Computed values

- CH3C* on Rh(100), surface cell area 1.16 nm²: RPBE//rev-vdW-DF2 E_form per adsorbate (mean, 0.9 nm⁻², reference states CH4(g), H2(g)) 1.50 eV, E_form per adsorbate (mean, 3.4 nm⁻², reference states CH4(g), H2(g)) 1.56 eV, E_form per adsorbate (mean, 5.2 nm⁻², reference states CH4(g), H2(g)) 1.63 eV, E_form per adsorbate (mean, 6.9 nm⁻², reference states CH4(g), H2(g)) 1.70 eV, E_form per adsorbate (mean, 7.7 nm⁻², reference states CH4(g), H2(g)) 1.91 eV, E_form per adsorbate (mean, 8.6 nm⁻², reference states CH4(g), H2(g)) 2.10 eV